Simulation summary

When the S self-interstitial (S_i) in Mg4HgS5 (R3m) is calculated with r2SCAN with HSE06 band edges, the charge-state transition level (2+/0) referenced to the VBM is 0.34 eV and the charge-state transition level (2+/0) under the CBM is 1.94 eV.
We ran r2SCAN+rVV10 with HSE06 band edges on Sn replacing Ga (SnGa) in GaPoBr (P21/c) and found that its charge-state transition level (+/0) referenced to the VBM is 1.18 eV, its charge-state transition level (+/0) under the CBM is 1.01 eV, its charge-state transition level (0/-) referenced to the VBM is 1.48 eV and its charge-state transition level (0/-) under the CBM is 0.72 eV.